{"compound": "B3As2Sb", "space_group": "I-4m2", "system": "+2% biaxial strain in the (001) plane", "method": "OFR2", "E_strained − E_unstrained [meV per atom]": 9.371, "mean biaxial stress (tension positive) [GPa]": 4.879}
{"compound": "Ga2SiSe", "space_group": "I-42d", "method": "r²SCAN", "length of lattice vector a [Å]": 5.679, "lattice constant c [Å]": 11.48, "density [g/cc]": 4.421, "⟨d_NN⟩ [Å]": 2.428, "average distance between Si and its 4 nearest neighbours [Å]": 2.384}
{"compound": "C4 Mo1 Ti2 V1", "space_group": "P2/m", "method": "r²SCAN-L", "remark": "doubtful: it includes the strain energy of another functional's geometry", "ΔH_f [eV per atom]": -0.68}
{"compound": "SrPdAg4", "space_group": "P-6m2", "system": "on the lattice of SrPdCu4", "method": "PET-OMat-S (machine-learned potential)", "remark": "without LO-TO splitting", "top zone-centre optical mode [1/cm]": 331}
{"compound": "Pt2 S2 Se4 Zr1", "space_group": "P3m1", "method": "vdW-DF", "ΔH_f [eV per atom]": -0.77}
{"compound": "Ge11C5", "space_group": "P3m1", "method": "HISS", "computed energy band gap [eV]": 0.00}
{"compound": "manganese aluminum boride MAB phase", "space_group": "Cmmm", "system": "+2% isotropic strain within the (001) plane", "method": "BEEF-vdW", "magnetic moment per atom [Bohr magnetons per atom]": 0.17}
{"compound": "Co3 Ni1 Ru2 Ta2", "space_group": "C2/m", "method": "HISS+SOC", "density of states within about 0.2 eV of the Fermi energy [states/eV per atom]": 0.239}